{"formula": "As dangling bond (backed by one As, one Ga and one In) with added SH near the interface of Al2O3 on As-terminated In0.5Ga0.5As(001)", "case": "top interface Al2O3/In0.5Ga0.5As(001) with As termination, no. 1, 0.9 Å on the In0.5Ga0.5As side", "xc": "TASK", "remark": "one site in one model; shallow levels aren't counted; a lower structure may be missing; the passivant also bonds to other atoms; the passivant doesn't stay bonded at the defect; the defect moves or rebonds away from this site", "stable defect charge at EF − EV = 0, with EV that of In0.5Ga0.5As [e]": 0.00, "charge state with the lowest formation energy for EF at the CBM of In0.5Ga0.5As [e]": -2}